{"formula": "interstitially incorporated Cu in amorphous TiSi₂O₆", "case": "average of the lowest-energy sites of the cells", "xc": "HSE06 on r2SCAN geometries", "remark": "not checked against measurements; a learned potential made the glass", "(2+/+) double donor level above the valence band [eV]": 1.54}